Computed values

SiC in F-43m, Ge on Si's site at the Si core of the Lomer edge dislocation, Burgers vector 1/2⟨110⟩, line along ⟨110⟩, glide plane (001), core structure: 5/7 ring, one defect per 12.3 Å of line; DFT-r2SCAN (remark: this method missed its lab check in Si; the crystal between the cell's cores is strongly sheared); defect–dislocation binding energy at E_F = E_V + 0.34 eV, positive for attraction: 0.44 eV; defect–dislocation binding energy at E_F = E_V + 1.66 eV, positive for attraction: 0.44 eV
cubic GaAs (gallium arsenide) in F-43m, cubic, Bi_As at the Ga core of the 30° Shockley partial dislocation, Burgers vector 1/6⟨112⟩, line along ⟨110⟩, glide plane (111), core structure: glide set, with its core atoms paired along the line, one defect per 16.0 Å of line; DFT-r2SCAN (remark: this method missed its lab check in Si); defect–dislocation binding energy at E_F = E_V + 0.18 eV, positive for attraction: 0.36 eV; defect–dislocation binding energy at E_F = E_V + 0.88 eV, positive for attraction: 0.36 eV